Calculated properties

According to rev-vdW-DF2, Al(N(CH3)2)2(dmap) adsorbed on Al-terminated Ni2Al3(10-11) (dmap: 1-dimethylamino-2-propoxide) has a shortest bond from adsorbate Al to surface Al of 2.51 Å, a shortest bond from adsorbate O to surface Al of 1.92 Å, a shortest bond from adsorbate N to surface Al of 2.04 Å, a C-C bond length within the adsorbate of 1.52 Å, a Al-O bond length within the adsorbate of 1.92 Å and a C-O bond length within the adsorbate of 1.45 Å. At the rev-vdW-DF2 level, Al(N(CH3)2)(CH3) adsorbed on Al-terminated Al3Ti(110) precovered with 8.6 C per nm² (surface cell area 1.4 nm²) (remark: the surface itself rearranges; the layer rearranges into a lower form than its reference; the layer has a lower arrangement that the search missed; may include a further rebuilding of the surface) shows a shortest bond from adsorbate Al to surface Al of 2.66 Å, a shortest bond from adsorbate Al to surface Ti of 3.21 Å, a shortest bond from adsorbate N to surface Al of 1.94 Å, a Al-C bond length within the adsorbate of 1.99 Å, a Al-N bond length within the adsorbate of 1.99 Å and a longest C-N bond length within the adsorbate of 1.48 Å. According to rev-vdW-DF2, Al(N(CH3)2)2(CH3O) adsorbed on Al-terminated D023-ZrAl3(110) has a shortest bond from adsorbate Al to surface Al of 2.74 Å, a shortest bond from adsorbate Al to surface Zr of 2.84 Å, a shortest bond from adsorbate N to surface Al of 2.10 Å, a shortest bond from adsorbate O to surface Al of 1.89 Å, a Al-N bond length within the adsorbate of 1.98 Å and a C-N bond length within the adsorbate of 1.48 Å. According to rev-vdW-DF2, Al(N,N'-dimethylacetamidinate)(C<sub>2</sub>H<sub>5</sub>) on Al-terminated NiAl(100) (Me-amd: N,N'-dimethylacetamidinate) has a shortest bond from adsorbate Al to surface Al of 2.59 Å, a shortest bond from adsorbate N to surface Al of 1.98 Å, a shortest bond from adsorbate C to surface Al of 2.12 Å, a Al-C bond length within the adsorbate of 1.99 Å, a longest C-C bond length within the adsorbate of 1.54 Å and a Al-N bond length within the adsorbate of 2.02 Å.